DFT results

MgCdHg2Te4 in I-42m; PBEsol; ΔHf: -0.36 eV atom⁻¹
tetragonal Ag3Sc2Ba in P4/mmm, No. 123; r2SCAN+SOC; ΔHf: -0.22 eV atom⁻¹
trigonal Zn2Ba3 in P-3m1, No. 164; AM05; ΔHf: -0.03 eV atom⁻¹
tetragonal In2PdHf in P4/mmm, No. 123; r2SCAN+SOC; ΔHf: -0.43 eV atom⁻¹
trigonal Cd5SnSe5Te in P3m1, No. 156; PET-OMat-S (machine-learned potential); ΔHf: -0.43 eV atom⁻¹
tetragonal Ca2Ba2Sb2O in I4/mmm, No. 139; WC; ΔHf: -1.83 eV atom⁻¹
Rb2AuBr in Cmcm; HSE06; ΔHf: -1.07 eV atom⁻¹
Sr2AgGa in P4/mmm; MACE-MPA-0 (machine-learned potential); ΔHf: -0.32 eV atom⁻¹
monoclinic Ga3InTeSeS2 in Cm, No. 8; PET-OMat-S+D3(BJ) (machine-learned potential); ΔHf: -0.51 eV atom⁻¹
tetragonal Mg2PbGeBi4 in I-4, No. 82; PBEsol; ΔHf: 0.11 eV atom⁻¹
Ge3S2Se4 in P-3m1; LAK (remark: doubtful: it includes the strain energy of another functional's geometry); ΔHf: -0.09 eV atom⁻¹
monoclinic TiZrHfS6 in Cm, No. 8; MACE-MPA-0+D3(BJ) (machine-learned potential); ΔHf: -1.56 eV atom⁻¹
monoclinic GaBiS3 in P21/m, No. 11; r2SCAN; ΔHf: -0.60 eV atom⁻¹
hexagonal InCu2Pd3 in P-6m2, No. 187; PBEsol; ΔHf: 0.10 eV atom⁻¹
hexagonal Al3NiTa2 in P63/mmc, No. 194; LDA; ΔHf: -0.48 eV atom⁻¹
Fe2NiSn in F-43m; PBEsol; ΔHf: -0.01 eV atom⁻¹